Simulation summary

When ordered CdSi0.5Ge0.5P2 (I-4, #82) is calculated with PET-OMAD-S (machine-learned potential), the mean atomic volume is 22 Å³ per atom.
When ordered Sn0.5Ge0.5 (R-3m, #166) (-1% (0001) biaxial strain) is calculated with r2SCAN, the mean density of states in a window of roughly ±0.2 eV centred on EF is 0.148 states/eV per atom, the strain-induced change in total energy is 2.102 meV/atom and the average in-plane stress (σxx + σyy)/2 (tensile > 0) is -1.064 GPa.
When Ni2ZrSi2 (I4/mmm, #139) (-0.75% axial strain in the [001] direction) is calculated with PBEsol, the ρλ along the c-axis is 7.015 10⁻¹⁶ Ω m², the strain-induced change in total energy is 0.354 meV/atom and the uniaxial stress (tension positive) is -1.336 GPa.
When Ge3O4 (P21/c, #14) is calculated with optB86b-vdW, the calculated smallest direct gap is 2.966 eV.
When InAuNi2 (P4/mmm, #123) is calculated with HSE12s, the calculated band gap Eg is 0.0 eV.
When ordered KNa0.5Li0.5ZnSe2 (C222, #21) is calculated with r2SCAN+SOC, the mean atomic volume is 25 Å³ per atom.
We ran HSE06 on YB2 (I4/mmm, #139) and found that its frequency of the lowest Γ-point optical mode (negative values denote imaginary frequencies) is 155.0 cm-1.
We ran PBEsol on PtSr2I (P21/m, #11) and found that its mean atomic volume is 32 Å³ per atom.
When ordered PbZnS0.5TeSe0.5 (Pm, #6) is calculated with PET-OMAD-S (machine-learned potential) (remark: without LO-TO splitting), the highest phonon wavenumber at q = 0 (without LO–TO splitting) is 268 cm-1.
We ran PET-MAD-S 1.6 (machine-learned potential) on CuPtBa (P-6m2, #187) and found that its formation energy from the elements is -0.6 eV atom⁻¹.
When AlTaZrC (P63mc, #186) is calculated with WC, the mean density of states in a window of roughly ±0.2 eV centred on EF is 0.326 states/eV per atom.
When AuSrBaSb (F-43m, #216) is calculated with r2SCAN, the CBM effective mass is 0.18 m_e.
We ran HSE06 on tetragonal WBaO4 (+3.6% shear deformation between [110] and [001]) and found that its calculated band gap Eg is 6.4 eV.
When Si3C (P-3m1, #164) is calculated with GFN1-xTB (tight binding), the frequency of the lowest Γ-point optical mode (negative values denote imaginary frequencies) is 48.94 cm-1.
We ran evGW0@r2SCAN on GaAl2As3 (I-4m2) (at 3 GPa) and found that its calculated band gap Eg is 1.6 eV.
When ordered BeS0.2Te0.8 (Imm2, #44) is calculated with PBEsol, the CBM effective mass is 0.37 m_e.